Simulation summary

Sc-doped wurtzite GaN with Sc on 50% of cation sites, (0001) film at -2% biaxial strain, one quasi-random Ga24Sc24N48 cell, uniform polarization reversal through the layered hexagonal structure by r²SCAN+rVV10 (remark: this method missed its lab check; real films switch at far lower fields) -> E$_c$ (intrinsic, max. path slope, forward) 22.6 MV/cm, ideal coercive field from the steepest point of the switching energy profile, backward 22.3 MV/cm
B-doped wurtzite AlN with B on 8.33% of cation sites, (0001) film at +2% biaxial strain, one quasi-random Al44B4N48 cell, uniform polarization reversal through the layered hexagonal structure by DFT-LDA (remark: the same calculation in r2SCAN+rVV10 missed its lab check; real films switch at far lower fields) -> E$_c$ (intrinsic, max. path slope, forward) 27.4 MV/cm, ideal coercive field from the steepest point of the switching energy profile, backward 27.5 MV/cm
tin-doped Hf$_{0.5}$Zr$_{0.5}$O$_2$ in the polar Pca2_1 phase, Sn on 6.25% of cation sites, stress-free, one quasi-random Hf15Zr15Sn2O64 cell, uniform polarization reversal through the tetragonal structure by DFT-LDA (remark: the same calculation in r2SCAN+rVV10 missed its lab check; real films switch at far lower fields) -> E$_c$ (intrinsic, max. path slope, forward) 13.7 MV/cm, ideal coercive field from the steepest point of the switching energy profile, backward 14.6 MV/cm
Er-doped wurtzite GaN with Er on 25% of cation sites, stress-free, one quasi-random Ga36Er12N48 cell, uniform polarization reversal through the layered hexagonal structure by GGA-PBEsol (remark: the same calculation in r2SCAN+rVV10 missed its lab check; real films switch at far lower fields) -> E$_c$ (intrinsic, max. path slope, forward) 26.2 MV/cm, ideal coercive field from the steepest point of the switching energy profile, backward 24.9 MV/cm